Crystal	Space group	System	Functional	Result
Y₃RhO	Pnma, No. 62	-	GGA-PBEsol	electron-phonon resistivity at 300 K along the direction of highest conductivity 160.06 μΩ-cm; resistivity anisotropy ρ_max/ρ_min 1.18; electron-phonon resistivity at 77 K in the Ziman approximation 32.91 μΩ-cm; relative temperature coefficient of the electron-phonon resistivity, d(ln ρ)/dT, at 300 K 0.354 % per K; Drude relaxation time at 300 K 7.2 fs; ħω_p (PBEsol) 1.96 eV
AlGeO₃	P3̄1m, No. 162	carriers: both	HSE06 with spin-orbit coupling where it matters, at 300 K	n-type DOS effective mass md* at the HSE06 level 0.43 mₑ; density of states effective mass of holes calculated with the HSE06 hybrid functional 0.90 mₑ
HgBe₅I₁₂	I222, No. 23	-	DD-RSH-CAM with spin-orbit coupling	calculated band gap 4.4 eV
Nb₃Cu	Pm3̄n, No. 223	-	r²SCAN	density 8.55 g/cm3; energy relative to competing phases 75 meV per atom; cohesive energy (E_coh) 5.73 eV per atom; total DOS at the Fermi energy 1.29 per eV per atom